Sc$_{4}$Rh$_{7}$Si$_{6}$ in Im$\bar{3}$m, No. 229 was studied in DFT-r2SCAN, where its electrons per atom (filled shells, Sc 3d) equals 1.8, its band centre from the Fermi level (filled shells, Sc 3d) equals -2.60 eV, its electrons per atom (filled shells, Rh 4d) equals 8.4, its band centre from the Fermi level (filled shells, Rh 4d) equals -2.98 eV, its electrons per atom (filled shells, Si 3p) equals 2.9 and its band centre from the Fermi level (filled shells, Si 3p) equals -3.47 eV.

LaMgAuGa in F-43m was studied in DFT-r2SCAN, where its electrons per atom (filled shells, La 5d) equals 2.7, its band centre from the Fermi level (filled shells, La 5d) equals -2.61 eV, its electrons per atom (filled shells, La 4f) equals 0.2, its band centre from the Fermi level (filled shells, La 4f) equals -2.06 eV, its electrons per atom (filled shells, Au 5d) equals 9.6 and its band centre from the Fermi level (filled shells, Au 5d) equals -4.75 eV.

Within DFT-r2SCAN, Cu$_{3}$Au$_{8}$In$_{2}$ in Cmmm, No. 65 is found to have an electrons per atom (filled shells, Cu 3d) of 9.8, a band centre from the Fermi level (filled shells, Cu 3d) of -2.54 eV, an electrons per atom (filled shells, Au 5d) of 9.7, a band centre from the Fermi level (filled shells, Au 5d) of -4.79 eV, an electrons per atom (filled shells, In 5s) of 1.4 and a band centre from the Fermi level (filled shells, In 5s) of -5.56 eV.

LaY$_{2}$Te$_{4}$ in Cmcm, No. 63 was studied in r2SCAN+rVV10, where its electrons per atom (filled shells, Te 5p) equals 4.6 and its band centre from the Fermi level (filled shells, Te 5p) equals -3.91 eV.